Computed values

Calculations on K2TaAsO6 in Fm-3m with r²SCAN (remark: doubtful) yield a hole effective mass m_h* harmonically averaged over directions of 1.352 m_e.